First-principles data

## AgAu<sub>2</sub>Zn in #166
DFT-HSE06 results
mean atomic volume: 17 Å^3/atom